DFT results

We ran r²SCAN on an In atom (with a share of the trapped electrons; neighbours O at 2.22, 2.27, 2.29, 2.31, 2.35 and 2.44 Å; nearest metal Ga at 2.62 Å; 2.78 Å from the defect) at interstitial H (charge -1; as a hydroxyl; nearest metals Ga at 2.3 Å, Ga at 2.6 Å, Ga at 2.7 Å, In at 2.8 Å and Ga at 3.1 Å) in a-InGaO (In:Ga = 1:2) (remark: such values missed their lab check, which had only other elements; a learned potential made the glass; metals trap two of the electrons, and in HSE06 such forms are almost never as stable as charge +1; includes a lasting rearrangement of the glass) and found that its ¹¹⁵In quadrupolar coupling constant C_Q is -263 MHz and its electric-field-gradient (EFG) asymmetry η is 0.41.

We ran r²SCAN on silica in P3<sub>1</sub>21 (alpha-quartz lattice, isotropic in-plane tensile strain on (11-20), stress-free in the perpendicular direction) and found that its average biaxial true stress at 16% equibiaxial strain is 27.8 GPa, its average biaxial true stress at 18% equibiaxial strain is 31.4 GPa, its average biaxial true stress at 20% equibiaxial strain is 34.8 GPa, its average biaxial true stress at 22% equibiaxial strain is 38.0 GPa and its average biaxial true stress at 24% equibiaxial strain is 40.9 GPa.

We ran BEEF-vdW on rev-vdW-DF2 geometries on an ordered monolayer of the carboxylic acid C19H38O2 (R-COOH → RCOO* + ½ H2, R = octadecyl) on clean Mo(110) (grafting density 4.77 molecules/nm², 1 per simulation cell) (remark: this kind of calculation missed its lab check; such changes were mostly too negative; a carboxylate has bent over, and binds through its carbon too) and found that its coating-induced work function change is -0.72 eV.

We ran harmonic transition-state theory on optB88-vdW//rev-vdW-DF2 on the dissociation of adsorbed Al(CH<sub>3</sub>)<sub>3</sub> into adsorbed Al(CH<sub>3</sub>)<sub>2</sub> and CH<sub>3</sub> on the Al-terminated Al<sub>3</sub>Ta(110) surface (remark: the same calculation in rev-vdW-DF2 missed its lab check on barriers; the saddle is mainly another motion than the bond's breaking) and found that its log₁₀ of the forward rate constant k<sub>f</sub> (s⁻¹) at 200 °C is 9.6, its log₁₀ of the forward rate constant k<sub>f</sub> (s⁻¹) at 300 °C is 10.2, its log₁₀ of the forward rate constant k<sub>f</sub> (s⁻¹) at 400 °C is 10.5, its log₁₀(k_−1/s⁻¹), reverse step, per site with θ = 1 for each reacting adsorbate, T = 300 °C is 9.6 and its log10 of the reactive sticking probability at 300 °C is 0.0.

We ran DLPNO-CCSD(T)/CBS//B3LYP-D4 plus ωB97M-V/SMD solvation with no outer waters and a literature proton hydration energy on the aqueous equilibrium [TeO(HO2)(OH)4]⁻ ⇌ [TeO2(HO2)(OH)3]²⁻ + H⁺ (ligand, in any protonation state: peroxide) (remark: the same calculation in ωB97M-V/SMD missed its lab check; the method's mean absolute error on like measurements is 4.4 log units) and found that its pK_a at 25 °C is 12.4.

When carbon trapped by the ruthenium vacancy in ruthenium monosilicide in Pm-3m (C coordinated by 2 Si and 3 Ru) is calculated with r²SCAN, the QTAIM atomic charge q(C) is -1.96 e and the Bader atomic volume of carbon is 11.5 Å³.

When gaseous Al(C2H5)3 (10 Pa in 100 Pa of N2) is calculated with unimolecular rate theory on ωB97M-V//PBE0-D3(BJ) (remark: this method missed its lab check on main-group rates), the log10(total rate constant/s⁻¹) for single-step unimolecular thermal decomposition at 100 °C is -5.4, the log10(total rate constant/s⁻¹) for single-step unimolecular thermal decomposition at 200 °C is -1.5, the log10(total rate constant/s⁻¹) for single-step unimolecular thermal decomposition at 300 °C is 1.0, the log10(total rate constant/s⁻¹) for single-step unimolecular thermal decomposition at 400 °C is 2.8 and the T(k<sub>tot</sub> = 0.01 s⁻¹) for one-step unimolecular decomposition is 185 °C.

We ran LDA on r2SCAN+rVV10 geometries on a shorted capacitor of wurtzite Al0.67Sc0.33N (0001) between Ti-ended TiN(111) electrodes (8 cation planes thick, ordered alloy with zigzag chains of the rarer cation, at +2% biaxial strain, rock-salt TiN strained to fit the film, abrupt single-domain model) (remark: the same calculation in r2SCAN+rVV10 missed its lab check; a band edge may be pinned at the Fermi level; includes any change in the interface's bonding) and found that its electron barrier change ΔΦ<sub>n</sub> upon polarization switching (away from the electrode minus toward it) is -0.90 eV.

When gaseous SnMe3(OSiMe3)⁻ (doublet, anion of: trimethyl(trimethylsiloxo)tin) is calculated with ωB97X-D3(BJ) (remark: the ion is at best metastable), the ZPVE is 5.992 eV.

We ran PBEsol on Ag_2 on Si(111) terminated with 1 ML CH<sub>3</sub>, counted as one CH<sub>3</sub> per top Si atom (most stable cluster geometry obtained, surface reaction not included) (remark: the same calculation in r2SCAN+rVV10 missed its lab check; may include a change of the surface itself) and found that its binding energy per atom relative to isolated adatoms (positive = bound) is 1.00 eV, its detachment energy of one atom to an isolated adatom is 2.00 eV, its energy per atom relative to the bulk metal is 1.95 eV and its average binding energy per atom of the supported cluster, free-atom reference (positive = bound) is 1.14 eV.

When TiO<sub>2</sub> in the rutile structure ((100) film at -1% biaxial strain, space group Pnnm) is calculated with PBEsol (remark: not checked against measurements; its symmetry isn't settled), the strain energy E<sub>strain</sub> relative to the zero-stress cell is 6.0 meV per formula unit and the ⟨σ<sub>∥</sub>⟩ (tension positive) is -3.1 GPa.

When B20 cobalt monosilicide in P2<sub>1</sub>3 is calculated with PBEsol (remark: not checked against measurements), the Fermi surface area (both spin channels included) is 3.08 Å⁻², the average Fermi velocity is 1.78 ×10⁵ m/s and the density of states at the Fermi level is 0.158 states/(eV atom).

We ran PBEsol (partly with r2SCAN force constants) + T-matrix and Boltzmann transport on Se on C's site in 4H-SiC in P63mc (4H polytype, hexagonal (h) C site, neutral, 1e20 defects/cm³, averaged over directions) (remark: the same calculation in r2SCAN missed its lab check; from a small supercell, whose images affect the defect strongly) and found that its κ<sub>ph</sub> at T = 200 K is 247 W/(m K), its κ<sub>ph</sub> at T = 400 K is 115 W/(m K) and its κ<sub>ph</sub> at T = 600 K is 79.7 W/(m K).

When Cr-substituted Ru(0001) with 25% Cr in the first atomic layer is calculated with RPBE (remark: the added element's arrangement is assumed), the work function Φ is 4.68 eV.

We ran HSE06 on r2SCAN geometries on an O atom (bonded to 1 In, 1 Ga and 1 Zn; 2.80 Å from the defect) at interstitial H (charge -1; as H on metal; nearest metals Zn at 1.7 Å, In at 1.9 Å, Ga at 2.9 Å, In at 3.1 Å and Ga at 3.5 Å) in amorphous InGaZnO4 (cooled at 270 K/ps) (remark: such values missed their lab check; a learned potential made the glass; usually not the lowest form at this charge; includes a lasting rearrangement of the glass) and found that its ¹⁷O NMR quadrupolar coupling parameter C_Q is 3.86 MHz.

When Ti substituting for Co at the coincidence interface of Si-terminated CoSi2(111) with Ta-terminated WC-type TaN(0001) (area per solute 0.86 nm², supercell with 7:12 surface cells, rotation angle 10.9°, in-plane strains in TaN of -2.2% and -2.2%) is calculated with RPBE (remark: not checked against measurements; an idealized interface, with no sites tried inside the TaN), the E<sub>seg</sub> at the most stable segregation site, relative to a substitutional site in bulk CoSi<sub>2</sub> (negative if bound) is -0.90 eV.

We ran ωB97M-V//ωB97X-D3(BJ) on gaseous Mo(cod) (name: (1,5-cyclooctadiene)molybdenum) (remark: not checked against measurements) and found that its vertical ionisation energy (VIE) is 6.17 eV.

When the aqueous cleavage of the Si-Si bond of SiH2(OH)-SiH2PH2 (a cluster model of phosphorus-doped silicon) by HF2⁻ (associative attack at 1 molar etchant, with 3 more water molecules included explicitly) is calculated with r2SCAN-D4/SMD//B3LYP-D4 (remark: this method missed its lab check; in ωB97M-V/SMD it lies below a neighboring minimum, so is no barrier from that side), the Gibbs free energy change at 25 °C from the separated reactants to the third transition state (3 H transfers) is 34.6 kJ mol⁻¹.

When vacancy-assisted copper migration in zirconium carbide in Fm-3m (on the C sublattice, in a pair with one C vacancy) is calculated with RPBE on r2SCAN geometries (remark: not checked against measurements; activation energies built on it missed their lab check), the activation energy for migration in three dimensions is 2.81 eV and the energy of the highest solute–vacancy exchange transition state above the lowest-energy solute–vacancy pair is 1.44 eV.

When the dissociation of adsorbed SiH<sub>2</sub>OCH<sub>3</sub> into adsorbed CH<sub>3</sub>O and SiH<sub>2</sub> on the Si-terminated TaSi<sub>2</sub>(10-12) surface is calculated with optB88-vdW//rev-vdW-DF2 (remark: the same calculation in rev-vdW-DF2 missed its lab check; the surface itself rearranges), the transition-state energy relative to the adsorbed reactant is 0.27 eV.

We ran PBEsol at r2SCAN's lattice on the V<sub>N</sub>–B<sub>Si</sub> complex in sinoite (disilicon dinitride oxide) (defect charge 0, C1 point symmetry) and found that its bond length r(B–O) in the defect centre is 1.385 Å.

When P on O's site in bixbyite In2O3 in Ia-3 (charge +1, P relaxed off the site, no free-carrier scattering, 1e20 defects/cm³) is calculated with HSE06 (partly with r2SCAN force constants) + T-matrix and Boltzmann transport (remark: the same calculation in r2SCAN missed its lab check on dopants that give free carriers; the defect's scattering is probably a little low), the average rate of phonon scattering by defects at 0.5 THz from bond-stiffness changes alone is 0.098 ns⁻¹, the average rate of phonon scattering by defects at 1 THz from bond-stiffness changes alone is 1.7 ns⁻¹, the average rate of phonon scattering by defects at 1.5 THz from bond-stiffness changes alone is 10 ns⁻¹, the average rate of phonon scattering by defects at 2 THz from bond-stiffness changes alone is 43 ns⁻¹, the average rate of phonon scattering by defects at 3 THz from bond-stiffness changes alone is 100 ns⁻¹ and the average rate of phonon scattering by defects at 4 THz from bond-stiffness changes alone is 92 ns⁻¹.

When gaseous Ni(CO)3(thf) (name: tricarbonyl(tetrahydrofuran)nickel) is calculated with binary-encounter-Bethe (BEB) theory on Hartree-Fock orbitals with an ωB97M-V threshold (remark: not checked against measurements; its ionization threshold is unsure; Hartree-Fock's electronic state may differ from DFT's), the total EI cross section (50 eV) is 18.4 Å², the total EI cross section (70 eV) is 20.8 Å², the total EI cross section (100 eV) is 21.5 Å², the total EI cross section (200 eV) is 18.8 Å², the total EI cross section (500 eV) is 12.1 Å² and the total EI cross section (1000 eV) is 7.61 Å².

When missing N atom near the interface of a SiO<sub>2</sub> film on GaN(1-100) (4.4-Å depth into GaN relative to interface 2, bonded to 4 Ga atoms) is calculated with HSE06 (remark: one site in one model), the net magnetic moment (spin only) in charge state +3 is 0.00 μB and the shortest Ga–Ga internuclear distance across the vacancy with defect charge q = +3 is 3.86 Å.

We ran PBEsol on rhombohedral phosphorus (cell and coordinates from the r²SCAN meta-GGA) (remark: without dispersion, so weakly bound layers or chains may lie too far apart) and found that its a-axis ρ₀λ figure of merit in the constant-mean-free-path approximation is 28.6 ×10⁻¹⁶ Ω m², its ρλ along the c axis at constant λ is 31.6 ×10⁻¹⁶ Ω m² and its resistivity × mean free path (constant MFP, based on direction-averaged conductivity) is 29.5 ×10⁻¹⁶ Ω m².

We ran r2SCAN+rVV10//rev-vdW-DF2 on O<sub>2</sub> on Si-terminated C54-TiSi<sub>2</sub>(111) (remark: the same calculation in rev-vdW-DF2 missed its lab check on binding energies; some starts fell apart, so it may be short-lived) and found that its free energy of adsorption with harmonic vibrational contributions at 200 °C and 10 Pa is -1.15 eV, its free energy of adsorption with harmonic vibrational contributions at 300 °C and 10 Pa is -0.91 eV and its free energy of adsorption with harmonic vibrational contributions at 400 °C and 10 Pa is -0.67 eV.

We ran LAK on r2SCAN geometries on a Zn atom (bonded to 4 O at 1.89 to 2.02 Å) in amorphous In-Ga-Zn oxide (In:Ga:Zn = 3:1:2) (defect-free, quenched sample 1) (remark: such values missed their lab check; a learned potential made the glass) and found that its electric quadrupole interaction constant C_Q(⁶⁷Zn) is 18.3 MHz.

We ran r2SCAN+rVV10//rev-vdW-DF2 on CH<sub>2</sub>(a) → CH(a) + H(a) on Al<sub>3</sub>Sc(111)-Al/Sc (remark: the same calculation in rev-vdW-DF2 missed its lab check) and found that its transition-state energy relative to the adsorbed reactant is 1.38 eV.

When SiH3(NMe2) adsorbed on amorphous Si3N4 with 4.3 NH2 and 4.3 NH per nm² (intact molecule, surface coverage 0.86 nm^-2) is calculated with rev-vdW-DF2//r2SCAN+rVV10 (remark: not checked against measurements; one small patch, and a learned potential made the glass; the surface is metastable, as it has a lower form), the E<sub>ad</sub> (negative values indicate attraction to the surface) is -0.55 eV.

We ran r2SCAN+rVV10 on rescaled r2SCAN geometries on fluorine trapped by the iridium vacancy in IrAl in Pm-3m (F coordinated by 6 Al, vacancy formation energy included, F referenced to F<sub>2</sub> gas and removed Ir to elemental Ir) (remark: not checked against measurements; the real crystal is probably full of vacancies, unlike this ideal one) and found that its dissolution energy neglecting zero-point vibrations is -0.90 eV and its impurity solution energy after r2SCAN zero-point correction is -0.89 eV.

We ran r2SCAN-D4//ωB97X-D3(BJ) on the gas-phase dissociative ionization e⁻ + OtBu → tBu⁺ + O + 2 e⁻ (parent molecule: tert-butoxyl radical) (remark: not checked against measurements) and found that its thermodynamic energy threshold E<sub>thr</sub> at 0 K is 10.68 eV.

When the gas-phase reaction Li(NEt2) → Li + NEt2 is calculated with a collision-limit estimate on r2SCAN-D4//PBE0-D3(BJ) (remark: not checked against measurements), the log10(k∞,max/s⁻¹) at 200 °C is -8.3, the log10(k∞,max/s⁻¹) at 300 °C is -4.0 and the log10(k∞,max/s⁻¹) at 400 °C is -1.0.